Simulation summary

crystal	method	remark	total energy with respect to the Fd-3m structure [meV per atom]
cubic perovskite sodium tantalate	r2SCAN meta-GGA	doubtful: it includes the strain energy of another functional's geometry	-83.91
fluorite-type tin dioxide	MACE-MPA-0 (machine-learned potential)	-	17.80